[DFT-PBE] Be2Cd3S5 in No. 8: lattice constant a = 6.701 Å, lattice constant b = 3.869 Å, lattice constant c = 16.46 Å
[DFT (LDA)] GeSiW in No. 107, point defect Ta_W, 11.1% Ta doping: density of states within about 0.4 eV of the Fermi level = 0.222 states/eV per atom
[PW91] CdMg2O4Zn in No. 156, point defect V_Mg× (site 2 of 2), 32-atom supercell: net spin moment of the cell = 1.999 μB, largest spin moment on one atom = 0.368 μB
[DFT-HSE06] AlGaPSb(11-20) surface in No. 156, 8.2 Å thin film: electron affinity = 3.60 eV
[PBE+D3(BJ)] Al3As3Ga2Sb2 in No. 8, point defect V_Sb× (next to 4 Al), 30-atom supercell (remark: doubtful: the moment doesn't fit the electron count, so bands are partly filled on this k-mesh): net spin moment of the cell = 0.538 μB, largest spin moment on one atom = 0.176 μB
[PBEsol0] Ge5Si6Sn in No. 156, point defect Ge_Si× (site 2 of 6), 36-atom supercell: theoretical widest gap near the Fermi level = 1.382 eV, theoretical gap between filled and empty levels = 1.382 eV
[DFT-PBEsol] Pt3CuAl8 in Cmmm, Sn substituting for Al (next to 4 Pt), 1 in 16 (remark: doubtful): substitution energy = 0.78 eV
[DFT-r2SCAN] O4TaW in No. 65, point defect Br_O (next to 2 Ta and 1 W), 25% Br doping: lattice constant c = 2.873 Å, change in volume per atom = 21.77 %
[DFT-PBEsol] CuS4ScZn2 in No. 121: lattice constant a = 5.334 Å, lattice constant c = 11.10 Å, density = 3.866 g/cm³, mean distance to the nearest neighbour = 2.314 Å, mean distance from Zn to its 4 nearest neighbours = 2.324 Å
[DFT-HSE06] GeTe, point defect Sb_Ge in a sheet, 25% Sb doping (remark: doubtful: the k-mesh, or the interpolation on it, may be too coarse): work function = 3.73 eV
[HSEsol] F2H2KRb3 in No. 139, point defect V_F×, 32-atom supercell: theoretical widest gap near the Fermi level = 2.580 eV, theoretical gap between filled and empty levels = 1.107 eV, net spin moment of the cell = 1 μB, largest spin moment on one atom = 0.015 μB
[DFT-PBEsol] willemite-II Si3N4 in I-43d, neutral N vacancy, 28-atom cell, N-rich: defect formation energy = 5.44 eV